{"formula": "Hf2SnN MAX phase", "sg": "P63/mmc, hexagonal", "xc": "r2SCAN", "formation energy [eV/atom]": -1.09}
{"formula": "BaLa2Te4", "sg": "Fd-3m, cubic", "xc": "HSE06", "formation energy [eV/atom]": -1.81}
{"formula": "CoCuSi", "sg": "Pnma", "case": "no spin", "xc": "r2SCAN", "formation energy [eV/atom]": -0.17}
{"formula": "GaSn7", "sg": "P-43m, cubic", "xc": "r2SCAN", "formation energy [eV/atom]": 0.03}
{"formula": "Mn2B2H", "sg": "I41/amd", "xc": "r2SCAN", "formation energy [eV/atom]": -0.15}
{"formula": "LiTiPtGa", "sg": "I-4m2, tetragonal", "xc": "HSE06", "formation energy [eV/atom]": -0.61}
{"formula": "Sn3Sb2Te2", "sg": "R-3m, rhombohedral", "xc": "r2SCAN", "formation energy [eV/atom]": -0.07}
{"formula": "CuZnSeBr", "sg": "R3m, rhombohedral", "xc": "rev-vdW-DF2", "formation energy [eV/atom]": -0.47}